When HF adsorbed on the α-quartz SiO<sub>2</sub> (0001) surface (9.7 geminal silanols nm⁻²) (associative (non-dissociative) adsorption at 0.70 nm⁻²) is calculated with RPBE-D3//r²SCAN+rVV10 (remark: the same calculation in r2SCAN+rVV10 missed its lab check), the adsorption energy (negative if bound) is -0.40 eV.